DFT results

a-SiO₂ bearing 4.1 Si–CH₃ groups per nm², one impact of a neutral 25 eV H atom, normal incidence, aimed 0.1 Å from the highest Si atom, on a line passing 1.28 Å from H 1.7 Å above the top and 1.40 Å from C 0.8 Å above the top, slab at 0 K by r²SCAN molecular dynamics (remark: not checked against measurements; the pseudopotentials make the closest collision's repulsion too low; one trajectory, not a mean; a learned potential made the glass) => number of the slab's bonds left broken 0.00